Simulation summary

When monoclinic HgZn2PbSe2Te2 (Cm, #8) is calculated with LDA, the transverse acoustic velocity v_T in polycrystalline form is 1.292 km s⁻¹ and the elastic-constant Debye temperature T_D is 142.6 K.